{"compound": "orthorhombic AlSrON", "space_group": "I212121", "method": "r2SCAN+rVV10", "density [g/cm³]": 4.34, "cohesive energy [eV/atom]": 5.51}
{"compound": "CaPt6B3", "space_group": "P-3m1", "method": "r2SCAN", "density [g/cm³]": 13.14, "cohesive energy [eV/atom]": 5.97, "states at Fermi level [per eV per atom]": 0.32}
{"compound": "orthorhombic V4CrN5", "space_group": "Amm2", "method": "PBE", "density [g/cm³]": 6.38, "energy above competing phases [meV/atom]": -1, "cohesive energy [eV/atom]": 6.25, "states at Fermi level [per eV per atom]": 0.31}
{"compound": "monoclinic ReCrCs4P4", "space_group": "C2/m", "method": "r2SCAN+rVV10", "density [g/cm³]": 4.59, "cohesive energy [eV/atom]": 3.41, "states at Fermi level [per eV per atom]": 0.472}
{"compound": "orthorhombic Fe2NI", "space_group": "Pna21", "method": "r2SCAN+rVV10", "density [g/cm³]": 5.82, "energy above competing phases [meV/atom]": 202, "cohesive energy [eV/atom]": 4.05}
{"compound": "tetragonal Al2SrTe4", "space_group": "P4/nbm", "method": "PBE", "density [g/cm³]": 4.55, "cohesive energy [eV/atom]": 3.44}
{"compound": "monoclinic PuBa2PoO6", "space_group": "C2/m", "method": "r2SCAN", "density [g/cm³]": 8.10, "energy above competing phases [meV/atom]": -1, "cohesive energy [eV/atom]": 5.30}
{"compound": "triclinic VAg2O4", "space_group": "P-1", "method": "r2SCAN", "density [g/cm³]": 5.05, "energy above competing phases [meV/atom]": 67, "cohesive energy [eV/atom]": 4.43}
{"compound": "triclinic Be2Li10O7", "space_group": "P1", "method": "PBE", "density [g/cm³]": 2.02, "energy above competing phases [meV/atom]": 37, "cohesive energy [eV/atom]": 4.38}
{"compound": "tetragonal CuRuLi2As2", "space_group": "P-4m2", "system": "ISPIN = 1", "method": "r2SCAN+rVV10", "density [g/cm³]": 5.93, "cohesive energy [eV/atom]": 3.76, "states at Fermi level [per eV per atom]": 0.719}
{"compound": "La2CuRuO6", "space_group": "P21/m", "method": "r2SCAN", "density [g/cm³]": 7.17, "energy above competing phases [meV/atom]": 12, "cohesive energy [eV/atom]": 5.91}
{"compound": "Yb3TlH", "space_group": "Pm-3m", "method": "r2SCAN", "density [g/cm³]": 10.59, "energy above competing phases [meV/atom]": 49, "cohesive energy [eV/atom]": 2.53, "states at Fermi level [per eV per atom]": 0.93}
{"compound": "hexagonal Tl3La5I", "space_group": "P63/mcm", "method": "PBE", "density [g/cm³]": 7.90, "energy above competing phases [meV/atom]": 9, "cohesive energy [eV/atom]": 3.71, "states at Fermi level [per eV per atom]": 1.09}
{"compound": "tetragonal AgKSe", "space_group": "P4/nmm", "method": "r2SCAN+rVV10", "density [g/cm³]": 4.93, "energy above competing phases [meV/atom]": 8, "cohesive energy [eV/atom]": 3.06, "lab value": "density 4.84 g/cm³ (PbFCl type, X-ray density, X-ray diffraction)"}
{"compound": "monoclinic ordered NiSe0.5S2.5", "space_group": "P21", "method": "PBE", "density [g/cm³]": 3.01, "energy above competing phases [meV/atom]": 39, "cohesive energy [eV/atom]": 3.61}
{"compound": "rhombohedral Rb2SnB2O6", "space_group": "R-3m", "method": "r2SCAN", "density [g/cm³]": 4.54, "energy above competing phases [meV/atom]": 19, "cohesive energy [eV/atom]": 5.37}
{"compound": "orthorhombic Mo3C2", "space_group": "Cmcm", "method": "r2SCAN", "density [g/cm³]": 9.15, "cohesive energy [eV/atom]": 6.45, "states at Fermi level [per eV per atom]": 0.382}
{"compound": "Nb3S4", "space_group": "P63/m", "method": "r2SCAN", "density [g/cm³]": 4.95, "energy above competing phases [meV/atom]": -21, "cohesive energy [eV/atom]": 5.75, "states at Fermi level [per eV per atom]": 0.48}
{"compound": "rhombohedral Bi2Ge3Te6", "space_group": "R-3m", "method": "r2SCAN+rVV10", "density [g/cm³]": 7.01, "energy above competing phases [meV/atom]": 43, "cohesive energy [eV/atom]": 3.07, "lab value": "density 7.111 g/cm³ (trigonal, calculated from lattice parameters)"}
{"compound": "orthorhombic BiLi2K", "space_group": "Pmmn", "method": "r2SCAN+rVV10", "density [g/cm³]": 3.82, "energy above competing phases [meV/atom]": -16, "cohesive energy [eV/atom]": 2.28}
{"compound": "Dy3ScS4", "space_group": "P4/mmm", "method": "r2SCAN", "density [g/cm³]": 6.79, "energy above competing phases [meV/atom]": 24, "states at Fermi level [per eV per atom]": 0.47}
{"compound": "Ag2ZnTe2", "space_group": "P42/nmc", "method": "r2SCAN", "density [g/cm³]": 6.68, "energy above competing phases [meV/atom]": 92, "cohesive energy [eV/atom]": 2.54}
{"compound": "rhombohedral BiKSe2", "space_group": "R-3m", "method": "r2SCAN+rVV10", "density [g/cm³]": 5.62, "energy above competing phases [meV/atom]": -66, "cohesive energy [eV/atom]": 3.15}
{"compound": "hexagonal Nb2Ti6Se", "space_group": "P-62m", "method": "r2SCAN+rVV10", "density [g/cm³]": 5.96, "energy above competing phases [meV/atom]": 156, "cohesive energy [eV/atom]": 5.25, "states at Fermi level [per eV per atom]": 1.03}